crystal & space group & system & functional & remark & result \\
\hline
Hf$_{2}$ZrC$_{3}$ & No. 71 & (001) slab, film 9.8 angstroms in thickness & r2SCAN & doubtful: it includes the strain energy of another functional's geometry & surface energy γ 3.93 J m-2 \\
ZrSnS$_{2}$Te$_{2}$ & No. 156 & La dopant on a Zr site (LaZr), substituted fraction x = 1/4 & PET-MAD-S 1.6 (machine-learned potential) & doubtful: it includes the strain energy of another functional's geometry & energy of substitution -0.20 eV \\
ordered Ge$_{0.25}$Sn$_{0.5}$Si$_{0.25}$O$_{2}$ & No. 44 & - & PBE & - & D$_{calc}$ 5.987 g/cm³; mean NN distance 1.876 angstrom; a-axis lattice constant 6.523 angstrom; cell parameter along the b axis 6.558 angstrom; unit-cell edge length c 6.044 angstrom; mean interatomic distance between silicon and its 6 nearest neighbouring atoms 1.859 angstrom \\
Mg2Pt3O8 & R-3m & - & PBE & doubtful: it includes the strain energy of another functional's geometry & E$_{f}$ -1.17 eV atom⁻¹ \\